Computed values

When the (10-11) surface of Co3Ni2 [R-3m] (4.2 Å film) is calculated with PBEsol, the DOS within ~0.2 eV of EF is 1.242 states/eV per atom, the spin polarization around the Fermi energy is -74.14 % and the highest spin magnetic moment among all atomic sites is 1.865 μ_B.